Calculated properties

compound; space group; case; method; remark; result
Be2HgZnSe4; Cm; (010) surface, 3.9 Å film; DFT (PBEsol); -; electron affinity 3.54 eV
intermetallic Zr₆FeAl₂; P6̄2m; neutral V_Al center, 27-atom supercell, elemental reference states; DFT (PBEsol); -; formation energy 2.58 eV
intermetallic Ca₄Ni; R3̄m; Cu_Ni center, 1 out of 7; BEEF-vdW; -; density of states within about 0.4 eV of the Fermi level 0.757 states/eV per atom
SrOs2O6; P-31m; (10-11) surface, 13.6 Å film; MACE-MPA-0+D3(BJ) (machine-learned potential); -; surface energy 1.00 J/m²
Y₂GeAs; -; (010) slab, around 11 Å in thickness, indices relative to the ordered structure's axes, outermost Y exchanged for Lu; HLE17; doubtful: the run may have ended in a false, metastable or unconverged electronic or spin state; density of states within about 0.2 eV of the Fermi level 0.397 states/eV per atom
Ag5Al; P-62m; (10-10) surface, 8.6 Å film; DFT (r2SCAN); -; work function 4.25 eV
ordered PtSe₀.₇₅S₀.₂₅; P1̄; -; hybrid DFT (HSE06); -; formation energy -0.52 eV per atom
intermetallic CaIr₂Zn₄ (101); I4/mmm; thickness t = 12.3 Å; DFT (PBEsol); -; surface energy 1.61 J/m²
Ag4SiSe4; Cm; Pb substituting for Ag (site 2 of 3), 1 in 16; DFT (PBEsol); -; substitution energy 0.07 eV
Sr2GeO4; P21/c; Au substituting for Ge, 1 in 4; hybrid DFT (HSE06); -; "lattice constant a 5.917 Å; lattice constant b 7.279 Å; lattice constant c 11.38 Å; mean distance from the doped site to its 4 nearest neighbours 1.949 Å; change in volume per atom 3.022 %"
YPt3Ga3; R-3; Gd substituting for Y, 1 in 4; DFT (r2SCAN); -; substitution energy 0.27 eV
spinel zinc gallium oxide; Fd3̄m; Se_Zn center, 12.5% Se-doped; hybrid DFT (HSE06); -; "lattice constant a 8.385 Å; mean distance from the doped site to its 4 nearest neighbours 2.179 Å; change in volume per atom 1.759 %"